Computed values

amorphous Ga2O3, O atom (bonded to 3 Ga; 3.60 Å from the defect) at interstitial H (charge -1; as a hydroxyl; nearest metals Ga at 2.5 Å, Ga at 2.5 Å, Ga at 2.7 Å, Ga at 3.2 Å and Ga at 3.2 Å) / r2SCAN (remark: not checked against measurements; a learned potential made the glass; metals trap two of the electrons; without the cell's charged background, about 0.2 eV higher per unit of positive charge; with the core hole its sign may differ) / initial-state O 1s core-level shift (CLS) from the mean O binding energy in the defect-free film: -0.52 eV / initial-state oxygen 1s core-electron binding energy minus that of the same atom without the defect: 0.03 eV
a-InGaZnO4 obtained at a quenching rate of 3 K ps⁻¹, O atom (bonded to 3 Ga; 3.29 Å from the defect) at an O vacancy with one H 3.6 Å away (charge -1; as H on metal; the missing O was bonded to 2 In and 1 Zn; the metals nearest to the vacant site are Zn at 1.4 Å, Ga at 1.5 Å, In at 2.4 Å, Zn at 2.9 Å and Zn at 3.5 Å) / r2SCAN (remark: not checked against measurements; a learned potential made the glass; metals trap two of the electrons, and in HSE06 such forms are almost never as stable as charge +1; without the cell's charged background, about 0.2 eV higher per unit of positive charge; with the core hole its sign may differ) / initial-state O 1s core-level shift (CLS) from the mean O binding energy in the defect-free film: 0.52 eV / initial-state oxygen 1s core-electron binding energy minus that of the same atom without the defect: 0.18 eV
a-In-Zn-O (cation ratio In:Zn = 1:2), O atom (bonded to 1 In and 3 Zn; 3.75 Å from the defect) at interstitial H (charge -1; as a hydroxyl; nearest metals Zn at 2.5 Å, In at 2.8 Å, Zn at 2.9 Å, Zn at 3.1 Å and In at 3.1 Å) / r2SCAN (remark: not checked against measurements; a learned potential made the glass; it may ionize in a larger cell; metals trap two of the electrons, and in HSE06 such forms are almost never as stable as charge +1; without the cell's charged background, about 0.2 eV higher per unit of positive charge; with the core hole its sign may differ) / initial-state O 1s core-level shift (CLS) from the mean O binding energy in the defect-free film: 0.21 eV / initial-state oxygen 1s core-electron binding energy minus that of the same atom without the defect: 0.04 eV